InGaZnO4 with an amorphous structure, O atom (bonded to 2 In and 2 Zn; 2.78 Å from the defect) at interstitial H (charge +1; as a hydroxyl; nearest metals Ga at 2.4 Å, Zn at 2.5 Å, Zn at 2.7 Å, Zn at 2.8 Å and Ga at 2.9 Å) / r2SCAN (remark: such values missed their lab check; a learned potential made the glass; includes a lasting rearrangement of the glass) / quadrupole coupling C_Q of ¹⁷O 3.06 MHz / field-gradient asymmetry η 0.46
atomic N adsorbed on Ru(0001) precovered with 1.3 PhEt per nm², 1.59 nm² cell, PhEt: ethylbenzene / rev-vdW-DF2 (remark: this method missed its lab check on clean surfaces) / formation energy (against NH3(g) and H2(g)) -0.39 eV
clean Mo(110), reaction Ru(tmm)(CO)3 → Ru(tmm)(CO)2* + CO* (Ru(tmm)(CO)3 = tricarbonyl(trimethylenemethane)ruthenium) at a full inhibitor layer of acetylacetone (enol) (bound by Hacac → C5H7O2* + ½ H2; 3.3 per nm²), lateral cell area: 1.54 nm² / r2SCAN+rVV10 (remark: not checked against measurements; a higher saddle may lie on the way; an unconfirmed saddle) / transition-state energy (relative to the separated reactants) 2.36 eV / activation barrier (from the adsorbed state) 2.90 eV / shift of the transition-state energy by the inhibitor (inhibited less uninhibited surface, each at its best site) 7.71 eV
O vacancy in amorphous In–Zn–O with a cation ratio In:Zn of 1:3, Δμ = 0 relative to ½O2, EF = CBM, sample 6 with 153 atoms / HSE06 (remark: a learned potential made the glass; not checked against measurements) / formation energy at the most stable site (charge +2) 1.47 eV / formation energy at the most stable site (charge 0) 2.59 eV
the gas-phase dissociation SnH2Me⁺ → SnHMe + H⁺ / ωB97M-V//ωB97X-D3(BJ) (remark: not checked against measurements) / dissociation energy at 0 K 8.39 eV
h-BN (P6_3/mmc), B antisite on the N site (BN), at the measured lattice, charge 0, atom: N with 3 B at 1.43 to 1.47 Å, 2.6 Å from the defect / HSE06 ΔSCF on r2SCAN geometries (remark: such values missed their lab check) / core-level N 1s binding-energy shift (relative to the perfect crystal) -0.23 eV
gas-phase dissociative ionization e⁻ + MoCl4(NEt2) → MoCl3(NEt2) + Cl⁺ + 2 e⁻ / r2SCAN-D4//ωB97X-D3(BJ) (remark: not checked against measurements) / thermochemical threshold energy at 0 K 15.60 eV
Ru vacancy defect on the CsCl-type RuSi(211) surface terminated by both Ru and Si atoms, surface reconstruction not considered / PBEsol (remark: the same calculation in r2SCAN missed its lab check on pure metals' adatoms; a lower path may exist; this ideal face wouldn't be stable in equilibrium) / migration barrier (across [01-1]) 3.41 eV
H2O* on Al-terminated Al3Ti(110) / rev-vdW-DF2 (remark: this method missed its lab check) / adsorption energy (negative if bound) -0.51 eV
gas-phase reaction Pt(CO)3(CNMe) → Pt(CO)2(CNMe) + CO, CNMe: methyl isocyanide / ωB97M-V//PBE0-D3(BJ) (remark: not checked against measurements) / bond dissociation enthalpy at 298 K 45.6 kJ/mol / Gibbs energy of reaction at 298 K and 1 bar -3 kJ/mol / Gibbs energy of reaction at 500 K and 1 bar -37 kJ/mol / Gibbs energy of reaction at 700 K and 1 bar -71 kJ/mol
dipolar dissociation (DD) channel e⁻ + ZnHBr → Br⁻ + [ZnH]⁺ + e⁻ (gas phase) / B2GP-PLYP-D3(BJ)//ωB97X-D3(BJ) (remark: not checked against measurements) / thermochemical threshold energy at 0 K 8.66 eV
clean Cu(111), surface Cu atom (bonded to 9 Cu, and to Al of the adsorbate; level with the adsorbate-free surface's top heavy atom; one of 3 alike) beside reacted Al2Cl6 (split into Al2Cl5 (on Cu) and Cl (on Cu)), at a coverage of 1.14/nm² / PBEsol ΔSCF on r2SCAN+rVV10 geometries (remark: its lab check passed, but had no case like this; other products may be lower) / core-level Cu 2p3/2 binding energy (from the Fermi level, calibrated to one measured line) 932.82 eV / core-level Cu 2p3/2 binding-energy shift (relative to the substrate's own line) 0.01 eV
am-SiO2 with a surface OH concentration of 4.1 per nm², Ru atom (in a molecule with no bond to the surface; bonded to 10 C) of intact adsorbed (benzene)(1,3-cyclohexadiene)ruthenium, at a coverage of 0.69/nm² / r2SCAN ΔSCF on r2SCAN+rVV10 geometries (remark: its lab check passed, but had no case like this; one small patch, and a learned potential made the glass; the surface is metastable, as it has a lower form; its calibration, in a metal, may not carry over; less sure for a transition metal in a compound) / core-level Ru 3d5/2 binding energy (from the vacuum level of the adsorbate-free surface, calibrated to one measured line) 285.54 eV
gaseous AlH(C2H5)2 / ωB97X-D3(BJ) / dipole moment 0.71 D
Ru on the Si site at the (131) twin boundary in C54 TiSi2, substituting on the most open Si site, one solute atom per 0.73 nm², with a the shortest axis and c the longest / r2SCAN (remark: not checked against measurements) / segregation energy from a substitutional site in bulk TiSi2 (negative if bound) -1.44 eV
gaseous bis(diethylamino)silane (SiH2(NEt2)2), Si atom (bonded to 2 H and 2 N), free gas-phase molecule / r2SCAN on r2SCAN+rVV10 geometries / Bader charge of Si (ground state) 2.87 e / Bader charge of Si (with the core hole, counting its charge) 2.47 e